Relaxed structures from a DFT study of an O vacancy near the interface of HfO2 on GaN(0001)

They can include metastable forms and reference structures, such as a clean host or a free molecule. Learned potentials proposed many of the starting structures, and made any amorphous part.

A periodic cell (Ga150H8Hf72N150O145, charge +1, net moment 1 μB), relaxed in HSE06:
525
Lattice="11.037 11.47 0 -11.92 11.47 0 0.3635 -0.1144 23.3649" pbc="T T T"
N -2.528 2.615 0.092
N 2.566 3.984 0.117
N 4.899 6.391 0.113
N 1.838 7.037 0.142
N -1.225 7.893 0.078
N -10.488 10.261 0.132
N 0.993 10.279 0.092
N -5.202 11.905 0.083
N 6.287 11.902 0.088
N 0.18 13.125 0.142
N -2.969 14.098 0.108
N -6.152 14.857 0.093
N 5.336 14.88 0.105
N -1.665 19.354 0.114
N 0.574 1.613 0.199
N -0.503 4.735 0.153
N -6.595 6.416 0.159
N -4.47 8.648 0.212
N 7.003 8.641 0.204
N -7.308 9.363 0.225
N 4.171 9.355 0.201
N 2.166 15.473 0.222
N -0.909 16.225 0.182
N 1.425 18.535 0.234
N -3.469 5.65 0.275
N 9.335 10.941 0.325
N -2.136 10.96 0.315
N 3.225 12.471 0.314
N -3.894 17.108 0.258
N -8.257 12.46 0.368
Ga 4.367 4.578 0.729
Ga 0.555 8.448 0.691
Ga -2.647 9.101 0.719
Ga 2.803 10.609 0.738
Ga 0.11 19.922 0.741
Ga -3.101 20.563 0.73
Ga -0.744 2.927 0.833
Ga -3.929 3.804 0.793
Ga 1.26 5.271 0.803
Ga -1.641 6.128 0.819
Ga 5.841 10.084 0.84
Ga -8.68 10.61 0.779
Ga -3.438 12.336 0.787
Ga 8.048 12.329 0.8
Ga -1.182 14.416 0.823
Ga -4.389 15.268 0.797
Ga 3.958 16.07 0.776
Ga -2.075 17.591 0.844
Ga 3.56 7.619 0.883
Ga -5.634 10.094 0.851
Ga -6.533 13.106 0.878
Ga 4.956 13.117 0.859
Ga -9.673 13.683 0.913
Ga 0.838 16.755 0.864
Ga -5.284 18.336 0.946
Ga -4.832 6.873 0.966
Ga -7.889 7.652 0.961
Ga -11.813 11.411 0.993
Ga -0.319 11.432 0.956
Ga 1.838 13.685 0.951
N 4.443 4.586 2.723
N 0.516 8.41 2.695
N -2.59 9.154 2.717
N 2.736 10.684 2.735
N 0.072 19.876 2.733
N -3.035 20.617 2.726
N -0.8 3.016 2.798
N -3.898 3.827 2.764
N 1.357 5.329 2.762
N -1.699 6.118 2.775
N 3.58 7.631 2.808
N -5.648 9.989 2.803
N 5.828 9.986 2.791
N -8.746 10.678 2.77
N -3.449 12.246 2.75
N 8.031 12.245 2.759
N -6.54 13.02 2.808
N 4.938 13.023 2.793
N -9.649 13.739 2.844
N -1.234 14.486 2.793
N -4.346 15.297 2.762
N 4.016 16.066 2.762
N 0.923 16.806 2.81
N -2.142 17.583 2.792
N -5.252 18.334 2.846
N -4.806 6.872 2.864
N -7.889 7.642 2.87
N -0.367 11.442 2.855
N 1.839 13.735 2.863
N -0.815 22.898 2.889
Ga -2.573 2.547 3.418
Ga 2.695 4.072 3.408
Ga -0.394 4.816 3.412
Ga -3.451 5.6 3.437
Ga 4.888 6.345 3.425
Ga 1.797 7.119 3.389
Ga -1.25 7.909 3.377
Ga -4.339 8.683 3.418
Ga 7.132 8.675 3.409
Ga -7.413 9.442 3.433
Ga 4.058 9.429 3.392
Ga -10.496 10.155 3.439
Ga 0.985 10.158 3.405
Ga -2.16 10.929 3.401
Ga 9.312 10.923 3.417
Ga -5.203 11.756 3.433
Ga 6.272 11.753 3.423
Ga -8.309 12.46 3.417
Ga 3.181 12.451 3.419
Ga -3.013 14.017 3.41
Ga -6.126 14.815 3.399
Ga 5.364 14.813 3.407
Ga 2.267 15.545 3.429
Ga -0.834 16.284 3.43
Ga -3.9 17.069 3.436
Ga 1.36 18.595 3.432
Ga -1.697 19.377 3.396
Ga 0.505 1.76 3.47
Ga 0.066 13.231 3.474
Ga 4.461 17.822 3.464
N -1.261 7.894 5.348
N 4.048 9.411 5.349
N 0.499 1.768 5.408
N -2.577 2.535 5.379
N 2.706 4.072 5.365
N -0.387 4.826 5.375
N -3.463 5.601 5.387
N 4.912 6.359 5.369
N 1.813 7.119 5.353
N -4.343 8.658 5.373
N 7.134 8.653 5.363
N -7.426 9.417 5.384
N 0.956 10.168 5.363
N -2.148 10.934 5.357
N 9.328 10.932 5.369
N -5.213 11.716 5.374
N 6.264 11.715 5.366
N -8.315 12.466 5.366
N 3.168 12.463 5.364
N 0.06 13.238 5.409
N -3.016 14.004 5.373
N -6.114 14.785 5.352
N 5.369 14.785 5.359
N 2.27 15.541 5.383
N -0.827 16.294 5.389
N -3.905 17.069 5.384
N 4.476 17.834 5.402
N 1.376 18.592 5.389
N -1.702 19.362 5.363
N 0.516 21.637 5.391
Ga 2.278 2.275 5.984
Ga -0.817 3.05 6.034
Ga -3.9 3.813 6.002
Ga 4.475 4.579 5.988
Ga 1.376 5.34 6.003
Ga -1.696 6.115 6.011
Ga -4.792 6.881 6.021
Ga 6.678 6.876 6.003
Ga 3.582 7.634 5.987
Ga 0.495 8.389 6.004
Ga -2.582 9.159 6.02
Ga 8.892 9.156 6.022
Ga -5.663 9.929 6.013
Ga 5.809 9.925 5.99
Ga -8.754 10.684 6.01
Ga 2.724 10.677 5.989
Ga -0.381 11.441 5.992
Ga 11.096 11.444 6.002
Ga -3.452 12.214 6.011
Ga 8.024 12.215 6.012
Ga -6.545 12.987 5.973
Ga 4.938 12.987 5.973
Ga 1.84 13.743 5.987
Ga -1.259 14.517 6.038
Ga -4.344 15.279 5.994
Ga 4.041 16.048 6.005
Ga 0.938 16.809 6.021
Ga -2.139 17.582 6.017
Ga 3.145 19.109 6.018
Ga 0.053 19.86 6.029
N 2.279 2.271 7.929
N 4.487 4.573 7.93
N 3.576 7.626 7.949
N 5.802 9.911 7.939
N 2.716 10.675 7.935
N -0.385 11.453 7.944
N -6.537 12.964 7.912
N 4.946 12.967 7.91
N 1.84 13.74 7.931
N -4.335 15.268 7.945
N 4.049 16.044 7.947
N -0.809 3.051 8.008
N 1.377 5.335 7.97
N -1.705 6.106 7.974
N -4.801 6.879 7.981
N 6.674 6.875 7.961
N 0.484 8.384 7.964
N -2.588 9.159 7.979
N 8.891 9.158 7.978
N -5.674 9.913 7.961
N -8.761 10.679 7.956
N 11.096 11.456 7.954
N -3.454 12.194 7.965
N 8.028 12.198 7.964
N -1.25 14.517 8.01
N 7.143 15.274 7.954
N 0.94 16.805 7.986
N -2.144 17.575 7.978
N 3.139 19.1 7.979
N 0.044 19.856 7.986
Ga 2.725 4.05 8.538
Ga -8.302 12.474 8.541
Ga 3.18 12.468 8.527
Ga -6.116 14.745 8.527
Ga 5.366 14.746 8.539
Ga 2.288 15.519 8.55
Ga 0.531 1.753 8.593
Ga -0.388 4.851 8.634
Ga -3.476 5.599 8.59
Ga 4.903 6.356 8.583
Ga 1.817 7.123 8.594
Ga -1.284 7.884 8.639
Ga -4.352 8.664 8.645
Ga 7.125 8.661 8.623
Ga -7.433 9.413 8.607
Ga 4.043 9.406 8.579
Ga 0.939 10.18 8.55
Ga -2.126 10.929 8.634
Ga 9.354 10.93 8.633
Ga -5.23 11.688 8.588
Ga 6.252 11.684 8.571
Ga 0.091 13.218 8.589
Ga -3.03 13.973 8.579
Ga 8.449 13.979 8.582
Ga -0.826 16.318 8.638
Ga -3.921 17.065 8.575
Ga 4.466 17.828 8.607
Ga 1.378 18.594 8.615
Ga -1.726 19.355 8.645
Ga 0.499 21.656 8.569
N 2.756 4.035 10.475
N -3.504 5.587 10.541
N 4.873 6.352 10.549
N 4.027 9.407 10.535
N 0.931 10.188 10.484
N -5.225 11.668 10.536
N 6.263 11.661 10.514
N -8.283 12.478 10.465
N 3.206 12.467 10.45
N -6.11 14.721 10.451
N 5.37 14.721 10.466
N 2.32 15.501 10.487
N -3.946 17.051 10.523
N 0.492 21.665 10.504
N 0.561 1.764 10.569
N -0.382 4.857 10.645
N 1.793 7.113 10.577
N -1.295 7.878 10.599
N -4.367 8.673 10.6
N 7.114 8.668 10.575
N -7.45 9.415 10.563
N -2.104 10.931 10.599
N 9.378 10.932 10.597
N 0.123 13.225 10.565
N -3.032 13.946 10.551
N 8.446 13.955 10.555
N -0.817 16.321 10.649
N 4.435 17.821 10.575
N 1.354 18.584 10.6
N -1.735 19.349 10.602
Ga -4.376 15.249 11.037
Ga 2.364 2.269 11.123
Ga -0.809 3.029 11.066
Ga 4.519 4.525 11.101
Ga 1.459 5.277 11.118
Ga 6.662 6.886 11.13
Ga 0.465 8.442 11.108
Ga -8.775 10.718 11.086
Ga 2.703 10.706 11.057
Ga 8.001 12.137 11.149
Ga 4.961 12.949 11.139
Ga 1.931 13.725 11.109
Ga -1.25 14.492 11.056
Ga 7.102 15.256 11.056
Ga 4.08 15.993 11.127
Ga 1.025 16.745 11.134
Ga 0.023 19.917 11.121
Ga -4.815 6.889 11.16
Ga 3.559 7.649 11.177
Ga 5.769 9.929 11.241
Ga -0.342 11.436 11.239
Ga 11.134 11.448 11.249
Ga -3.482 12.131 11.164
Ga -6.529 12.962 11.159
Ga 3.121 19.124 11.201
Ga -1.782 6.122 11.3
Ga -2.6 9.156 11.34
Ga 8.872 9.157 11.33
Ga -5.71 9.938 11.28
Ga -2.223 17.586 11.281
O 2.487 11.002 12.842
O -0.887 2.796 12.919
O 2.031 5.255 12.937
H -2.615 9.251 12.896
H 8.831 9.257 12.887
O -8.983 11.021 12.871
O 4.965 12.698 12.942
O -1.331 14.239 12.906
O -4.423 15.124 12.905
O 7.062 15.155 12.928
O -7.142 15.677 12.928
O 1.626 16.738 12.948
O 2.487 2.397 13.024
O -5.082 6.873 13.007
O 6.389 6.871 12.971
O 0.624 8.611 12.984
O -6.569 12.743 12.96
O 2.069 13.806 13
O 4.347 15.683 12.957
O -2.675 17.702 13.048
O 0.187 20.091 12.996
O 0.327 0.08 13.122
O -2.221 6.248 13.076
O 3.376 7.847 13.065
O -5.833 9.912 13.145
O 5.643 9.904 13.101
O -0.11 11.518 13.116
O -3.621 12.058 13.095
O 7.873 12.084 13.072
O 2.947 19.331 13.091
Hf 1.513 7.025 13.886
Hf 0.246 13.375 13.94
Hf -3.113 13.926 13.877
Hf 8.371 13.941 13.885
Hf 1.082 18.51 13.895
Hf 0.686 1.925 13.98
Hf -5.064 5.084 14.112
Hf 3.497 12.25 14.111
Hf -5.504 16.542 14.067
Hf -6.343 8.034 14.195
Hf 5.122 8.003 14.164
Hf -8.005 12.282 14.167
Hf 3.319 4.325 14.315
Hf -10.259 10.196 14.336
Hf 1.218 10.173 14.321
Hf 2.892 15.812 14.346
O 4.682 6.008 14.596
Hf -4.586 11.07 14.636
Hf 6.864 11.058 14.556
O 4.242 17.496 14.632
O -0.06 5.978 14.695
O -0.498 17.447 14.677
Hf -2.074 6.189 15.013
O -4.653 9 14.998
O 6.782 9 14.97
O -2.951 15.549 15.017
Hf -2.516 17.654 14.983
O -2.511 4.091 15.053
O 3.08 10.428 15.129
O 1.014 14.879 15.109
O 1.464 3.398 15.214
O -8.405 10.449 15.184
O -10.053 12.273 15.152
O 1.436 12.281 15.165
O -1.041 1.833 15.357
O 2.397 5.893 15.41
O -1.441 13.287 15.354
O 3.581 13.948 15.392
O 1.946 17.373 15.439
O 1.424 8.276 15.465
O -6.349 11.845 15.543
O 5.138 11.796 15.525
O -4.162 13.176 15.515
O 7.268 13.182 15.488
O -7.957 13.985 15.453
O -4.516 17.747 15.534
O 0.987 19.748 15.479
O -4.07 6.262 15.591
O -0.126 10.187 15.821
O -5.91 15.54 15.758
O 5.529 15.545 15.812
O -0.616 21.629 15.783
O -2.917 10.737 15.909
O 8.511 10.735 15.853
O 4.271 8.336 16.096
O -7.205 8.368 16.123
O -1.793 7.949 16.229
O -2.251 19.409 16.19
Hf 0.676 4.947 16.334
Hf 0.227 16.379 16.298
Hf 7.825 8.86 16.637
Hf -3.642 8.863 16.688
Hf 10.255 11.645 16.664
Hf -1.187 11.679 16.701
Hf -5.927 13.684 16.682
Hf 5.607 13.65 16.666
Hf 4.19 10.325 16.825
O -2.035 16.74 16.824
Hf -2.119 3.145 16.897
O -1.517 5.274 16.86
Hf -7.296 10.383 16.87
Hf 2.122 13.577 16.881
Hf -2.601 14.585 16.875
Hf 2.96 7.089 17.001
Hf -9.412 13.676 17.029
Hf 2.539 18.564 17.008
Hf -0.464 20.034 17.146
Hf -0.003 8.586 17.162
O 6.218 10.117 17.169
O -5.257 10.152 17.151
O 1.978 15.649 17.241
O 4.632 5.835 17.309
O 4.127 17.279 17.346
O 2.408 4.341 17.364
Hf -5.265 16.92 17.4
O 0.822 1.223 17.544
Hf -4.887 5.437 17.453
O 0.748 6.607 17.483
O 0.23 18.009 17.495
O -0.135 3.628 17.645
O -4.42 14.903 17.577
O 7.08 14.906 17.571
O -0.65 15.125 17.62
O 3.103 11.889 17.65
O -8.405 11.967 17.727
O 0.458 12.784 17.666
O -4.584 7.486 17.914
O 6.92 7.484 17.866
O 2.092 8.888 17.856
O 1.563 20.303 17.893
O -2.115 12.918 18.029
O 9.351 12.91 18.026
O -7.507 14.287 18.09
O -0.835 10.214 18.2
O 3.772 14.15 18.226
O -1.282 21.661 18.166
O -5.852 12.352 18.332
O 5.703 12.399 18.337
O -3.292 9.579 18.684
O 8.22 9.554 18.656
Hf 3.804 4.714 18.809
O -7.086 9.738 18.841
Hf -1.607 17.073 18.798
O -3.563 17.234 18.839
Hf -1.153 5.595 18.869
O -3.117 5.765 18.852
O 4.405 9.937 18.88
Hf 3.214 16.095 18.854
O 3.068 6.708 19.076
O -1.052 7.621 19.107
O 2.524 18.089 19.087
O -1.563 19.098 19.097
Hf 0.03 2.25 19.203
Hf -5.134 10.54 19.177
Hf 6.42 10.551 19.162
O 5.309 16.211 19.247
O -6.08 16.315 19.245
O 2.125 2.743 19.34
Hf -0.386 13.877 19.255
Hf 3.935 12.45 19.582
Hf -7.598 12.647 19.602
O 1.38 15.021 19.604
O -1.432 3.704 19.668
Hf -3.586 7.581 19.729
Hf -8.648 8.82 19.721
Hf 2.877 8.9 19.714
O -1.927 15.199 19.66
Hf -3.998 19.057 19.683
Hf 9.679 10.436 19.939
Hf -1.838 10.526 19.936
O -0.068 0.539 20.317
O -0.526 12.117 20.328
O 6.435 8.881 20.396
O -9.141 10.57 20.43
O 2.411 10.699 20.412
O -3.594 11.642 20.423
O 7.961 11.61 20.415
O -5.049 8.904 20.458
O -6.238 11.525 20.722
O 5.1 13.892 20.748
O -6.404 13.977 20.692
O 1.363 5.102 20.799
O 1.362 7.897 20.844
O 5.347 11.473 20.754
O 0.895 19.116 20.899
O 3.901 4.697 20.964
O -2.428 8.767 20.976
O 3.379 16.17 21.034
O -2.884 20.198 21.008
O -1.421 5.906 21.073
O 4.015 7.903 21.123
O 2.391 13.049 21.056
Hf 5.679 15.802 21.143
O -1.78 17.343 21.053
O -4.623 6.437 21.179
O -7.472 7.86 21.151
O -0.299 9.891 21.182
Hf -5.801 15.894 21.153
O -5.011 17.919 21.186
O -0.699 21.268 21.184
O 0.174 2.84 21.297
Hf -0.64 7.841 21.268
O -8.997 12.901 21.301
O -4.04 14.857 21.281
O 7.478 14.863 21.28
Hf -1.095 19.266 21.326
Hf 2.637 6.43 21.445
O -0.344 14.432 21.362
Hf 2.116 3.318 21.453
Hf -4.863 12.801 21.488
Hf 6.698 12.779 21.494
Hf -10.465 11.367 21.614
Hf 1.002 11.416 21.571
Hf 1.604 14.818 21.641
Hf 2.285 17.889 21.629
Hf -1.493 3.926 21.694
Hf -2.034 15.413 21.7
Hf -5.676 8.012 22.097
Hf 5.799 8.018 22.055
H -3.675 17.259 22.644
H -3.231 5.762 22.651
H -1.688 10.845 22.669
H 9.783 10.843 22.68
H -7.951 12.441 22.716
H 3.567 12.474 22.666
